Simulation summary

- amorphous InGaZnO4, O atom (bonded to 2 In, 1 Ga and 1 Zn; 2.64 Å from the defect) at an O vacancy holding one H (charge -1; as H on metal; the missing O was bonded to 3 In and 1 Zn; nearest metals Zn at 1.7 Å, In at 2.0 Å, In at 2.3 Å, In at 2.3 Å and Zn at 3.0 Å): r2SCAN (remark: not checked against measurements; a learned potential made the glass; it may ionize in a larger cell; metals trap two of the electrons, and in HSE06 such forms are almost never as stable as charge +1; without the cell's charged background, about 0.2 eV higher per unit of positive charge; with the core hole its sign may differ) initial-state contribution to the O 1s binding energy shift from the average over O atoms in the defect-free film -0.19 eV, initial-state chemical shift of the O 1s XPS binding energy from the same atom's defect-free value -0.11 eV